tungsten titanium sulfide WTiS₄ [Imma]
functional: PET-OMAD-S (machine-learned potential)
Debye temperature (elastic): 329.1 K

ordered In₀.₅Ga₀.₅O, Cd_In defect in a sheet, 25% Cd
functional: hybrid DFT (HSE06)
remark: doubtful
E_vac − EF: 4.1 eV

hafnium silicate [F4̄3m], B_Si defect, 1 in 4
functional: DFT-PBEsol
remark: doubtful: it includes the strain energy of another functional's geometry
energy of substitution: 4.0 eV

CoPd [R-3m], (10-10) surface, 5.3 Å film
functional: DFT-PBEsol
E_vac − EF: 4.8 eV

Si₃Ge₂Sn [P3m1], (112̄0) face, 6.0 Å film, hydrogen-capped
functional: DFT-PBEsol
ionization potential: 4.7 eV

Ca₆SiGeN₂ [Fm3̄m]
functional: DFT (LDA)
polycrystalline longitudinal elastic wave velocity vl: 6.525 km/s
transverse sound velocity vt of the polycrystalline aggregate: 3.869 km/s
Debye temperature (elastic): 465.3 K

titanium molybdenum nitride TiMoN [Imma], (100) face, 8.3 Å film
functional: DFT-PBEsol
E_vac − EF: 3.6 eV

NbWCr2N2 [P4mm]
functional: DFT (LDA)
remark: doubtful: it includes the strain energy of another functional's geometry
formation enthalpy: -0.7 eV/atom

PbCl2-type calcium fluoride, (001) face, 13.9 Å film
functional: PBE0@PBE
calculated electronic band gap: 9.2 eV
experiment: bulk CaF2 (fluorite, Fm-3m): band gap 12.0 eV

VTiGe₂Si₂ [F222], (110) face, 4.2 Å film
functional: DFT (r2SCAN)
E_vac − EF: 4.6 eV

HfSnS4 [Imma]
functional: DFT-PBE
average volume per atom: 24 A^3/atom

ordered MoS₀.₇₅Se₁.₂₅ [P3m1], P_Se defect (site 5 of 5), 6.67% P
functional: r²SCAN+D3(BJ)
lattice constant a: 3.255 Å
lattice parameter c: 25.11 Å
mean distance between the dopant and its 3 nearest neighbours: 2.418 Å
lattice volume change on a per-atom basis: -1.261 %

NbHfCN [R3m], (112̄0) face, 4.7 Å film
functional: r²SCAN+rVV10
remark: doubtful
density of electronic states g(E) within roughly 0.2 eV on either side of the Fermi level: 0.398 states/eV per atom

Ag3InS2 [Ibam]
functional: LAK
remark: doubtful: it includes the strain energy of another functional's geometry
formation enthalpy: -0.2 eV/atom

hexagonal rubidium antimonide [P6₃/mmc], (0001) face, 22.3 Å film
functional: r²SCAN+D4
conduction band minimum below the vacuum level: 1.6 eV
experiment: Rb3Sb (cubic): electron affinity 1.2 eV (p-type photocathode)

ScInSi2O7 [C2], neutral O vacancy (site 4 of 4), 33-atom cell, from the pure elements
functional: MS2
remark: doubtful: it includes the strain energy of another functional's geometry
E_form: 5.5 eV

KSnAs [P63mc], (10-10) surface, 7.1 Å film
functional: hybrid DFT (HSE06)
ionization potential: 3.4 eV

In2AlGaAs3Sb [Pm], neutral As-on-In antisite (next to 2 As and 2 Sb), 32-atom cell, from the pure elements
functional: PET-MAD-S 1.6+D3(BJ) (machine-learned potential)
E_form: 1.3 eV

LaTaO4 [P2/c], (010) surface, 17.0 Å film
functional: vdW-DF-cx
conduction band minimum below the vacuum level: 2.9 eV

HgMgSeTe [R3m], (112̄0) face, 11.1 Å film
functional: DFT-PBEsol
mean distance to the closest neighbouring atom: 2.654 Å
vertical distance between the film's topmost and bottommost nuclei: 9.876 Å
min. internuclear distance: 2.525 Å

niobium cobalt telluride NbCoTe₂, free-standing 2D crystal
functional: revPBE
calculated gap between the highest occupied and lowest unoccupied levels: 0.000 eV

rock-salt zirconium nitride [Fm3̄m], (001) face, 13.7 Å film
functional: DFT-PBEsol
surface energy σ: 1.6 J m-2

Al₂GaInY₂N₆ [P1], neutral In_Y defect (site 1 of 2), 36-atom cell, from the pure elements
functional: DFT (LDA)
remark: doubtful: it includes the strain energy of another functional's geometry
E_form: 3.4 eV

molybdenum rhenium tin sulfide MoReSn₂S₈ [P3m1], neutral V_S defect (site 2 of 8), 36-atom cell
functional: DFT (LDA)
density of electronic states g(E) within roughly 0.4 eV on either side of the Fermi level: 0.347 states/eV per atom

ordered Si₀.₅Ge₀.₃₇₅Sn₀.₁₂₅ [P3m1], neutral V_Si defect (next to 3 Ge and 1 Si), 32-atom cell, from the pure elements
functional: DFT-PBEsol
E_form: 2.4 eV

indium copper oxide InCu₃O₂ [R3̄m], (0001) face, 13.0 Å film
functional: DFT-PBEsol
ionization potential: 4.4 eV

bcc tungsten, (111) face, 7.4 Å film
functional: revPBE
density of electronic states g(E) within roughly 0.2 eV on either side of the Fermi level: 0.951 states/eV per atom

cadmium chloride [R3̄m], free-standing 2D crystal, 2 layers
functional: rev-vdW-DF2
cleaving energy: 0.2 J m-2

wurtzite gallium phosphide, (112̄0) face, 3.9 Å film
functional: MS2
ionization potential: 6.0 eV
experiment: GaP (F-43m): ionisation energy 5.83 eV (photothreshold)

HfZrTa2S8 [P2/m], neutral S vacancy (next to 2 Hf and 1 Ta), 24-atom cell, from the pure elements
functional: AM05
remark: doubtful: it includes the strain energy of another functional's geometry
E_form: 3.8 eV

Zr₃Ga₂ intermetallic [P4/mbm], (100) face, 7.3 Å film
functional: DFT (LDA)
remark: doubtful: it includes the strain energy of another functional's geometry
surface energy σ: 2.3 J m-2

yttrium lutetium scandium oxide Y₂LuScO₆ [R3], Cd_Y defect (site 2 of 2), 1 in 8
functional: DFT-PBE
net magnetic moment of the simulation cell (spin only): 1 μB
maximum site-projected spin moment: 0.092 μB